Task: estimate the r²SCAN+rVV10 result for a N3≡Si• dangling bond near the Si<sub>3</sub>N<sub>4</sub>/GaN polar-face interfaces (5.1 Å into the amorphous Si3N4 from interface 2, the N face, (000-1), of GaN against Si3N4, total charge 0, reaction: Si• + HF → Si-F + H) (remark: one path at one site in one model; not checked against measurements).
Answer: E<sub>FS</sub> relative to neutral DB + HF(g) -0.86 eV and reaction energy at infinite separation of reactants and products -0.78 eV

Q: What does hybrid DFT (HSE06) give for a Ga dangling bond (backed by two As and one O) near the interface of Al2O3 on cation-terminated In0.5Ga0.5As(001) (0.5 Å into the In0.5Ga0.5As from interface 2, the lower cation-terminated (001) face of In0.5Ga0.5As against Al2O3, total charge 0, reaction: among the atoms of Ga• + HF, a step that breaks In-As, In-F, Al-O and O-H and forms Ga-F, In-H and Al-F) (remark: one path at one site in one model; the products have a lower arrangement; not checked against measurements)?
A: The E<sub>FS</sub> relative to neutral DB + HF(g) is 0.13 eV.